DFT results

Task: estimate the r2SCAN+rVV10 result for tetragonal Cd₇RhSb₃₂Sn₁₆Zn₈ (space group P4̄, #81).
Answer: density ρ 5.77 g/cc, formation energy with respect to competing phases 40 meV per atom, atomisation energy per atom 2.76 eV per atom and total DOS at the Fermi energy 0.17 per eV per atom

Q: What does r2SCAN meta-GGA give for cubic Ga₄NSb₃ (space group P4̄3m, #215)?
A: The density ρ is 5.81 g/cc, the formation energy with respect to competing phases is 337 meV per atom, the atomisation energy per atom is 2.98 eV per atom and the total DOS at the Fermi energy is 0.38 per eV per atom.

Q: What does r2SCAN meta-GGA give for rhombohedral Al₇Hf₆ (space group R3̄m, #166)?
A: The density ρ is 8.86 g/cc, the formation energy with respect to competing phases is -13 meV per atom, the atomisation energy per atom is 5.36 eV per atom and the total DOS at the Fermi energy is 0.39 per eV per atom.

Q: What does r2SCAN meta-GGA give for trigonal Al₄In₂O₉ (space group P3̄c1, #165)?
A: The density ρ is 5.42 g/cc, the formation energy with respect to competing phases is 79 meV per atom and the atomisation energy per atom is 5.73 eV per atom.

Q: What does r2SCAN meta-GGA give for orthorhombic FeScSi (space group Pnma, #62)?
A: The density ρ is 4.64 g/cc, the formation energy with respect to competing phases is -5 meV per atom, the atomisation energy per atom is 5.06 eV per atom and the total DOS at the Fermi energy is 0.41 per eV per atom.

Task: estimate the r2SCAN+rVV10 result for KAgZrS3 (space group Cmcm).
Answer: density ρ 4.11 g/cc, formation energy with respect to competing phases 34 meV per atom and atomisation energy per atom 4.57 eV per atom

Q: What does r2SCAN+rVV10 give for BiAlTe (space group Pnma)?
A: The density ρ is 6.30 g/cc, the formation energy with respect to competing phases is 0 meV per atom and the atomisation energy per atom is 3.23 eV per atom.

Task: estimate the r2SCAN+rVV10 result for Ba2SrIrO6 (space group C2/m).
Answer: density ρ 6.98 g/cc, formation energy with respect to competing phases -58 meV per atom and atomisation energy per atom 5.48 eV per atom